Simulation summary

La3ScMg (space group C2/m) by r²SCAN -> bulk modulus 25 GPa
Mo$_{7}$V$_{2}$ (space group P-3m1, #164) by r²SCAN -> bulk modulus 258 GPa
Eu$_{2}$Ge$_{4}$K$_{4}$O$_{16}$U (space group P-1, #2) by r²SCAN -> bulk modulus 66 GPa
As$_{3}$GaPd$_{4}$Sr$_{2}$ (space group P-4m2, #115) by r²SCAN -> bulk modulus 94 GPa
ZnTeF6 (space group R-3) by r²SCAN -> bulk modulus 19 GPa
CaLaAl3O7 (space group P21) by r²SCAN -> bulk modulus 119 GPa
BBaBe$_{2}$F$_{3}$O$_{3}$ (space group P6$_{3}$, #173) by r²SCAN -> bulk modulus 70 GPa
AsCHfNb (space group P6$_{3}$mc, #186) by r²SCAN -> bulk modulus 199 GPa
BiMg$_{2}$Rh (space group P4/mmm, #123) by r²SCAN -> bulk modulus 62 GPa
AgCa (space group Cmcm, #63) by r²SCAN -> bulk modulus 38 GPa
La$_{4}$Se$_{2}$SiTe (space group P2/m, #10) by r²SCAN+rVV10 -> bulk modulus 66 GPa
Nb$_{3}$O$_{24}$P$_{6}$Rh (space group R3, #146) by r²SCAN -> bulk modulus 61 GPa